formula	space group	theory	result
HfCuGa	#187	DFT-PBEsol	density of electronic states g(E) within roughly 0.2 eV on either side of the Fermi level 0.339 states/eV per atom; polycrystalline shear modulus in the Voigt-Reuss-Hill approximation 83.66 GPa; Young's modulus (Voigt–Reuss–Hill average) 209.5 GPa; elastic stiffness constant C11 258.0 GPa; elastic stiffness constant C12 97.18 GPa; elastic stiffness constant C13 94.74 GPa
barium tetrafluorostannate	#38	r2SCAN+rVV10	calculated band gap 3.33 eV